Calculated properties

RaMg2RuH8 (P42/mmc), recoil-free γ-ray resonance absorption by ruthenium-99 / r²SCAN / Ru Mössbauer shift δ (w.r.t. Ru metal): -0.19 mm/s / quadrupolar coupling constant at the Ru nucleus: -0.62 mm/s / zz component of the Ru electric-field-gradient tensor in its principal axis system: -8.04 ×10²¹ V/m² / η of the EFG at Ru: 0.00
HfTa5C4 (C2/m) / r²SCAN (remark: metallic, and in good metals electrons carry most of the heat) / bulk/shear modulus ratio: 1.94 / longitudinal elastic wave velocity (v_l): 5.57 km s⁻¹ / transverse sound velocity: 3.08 km s⁻¹ / average sound velocity: 3.43 km s⁻¹ / characteristic Debye temperature Θ: 433 K / amorphous limit of the lattice thermal conductivity: 1.2 W/m·K